First-principles data

Rb2SrCdBi2 (P-4m2); HSEsol; theoretical min. direct gap 0.537 eV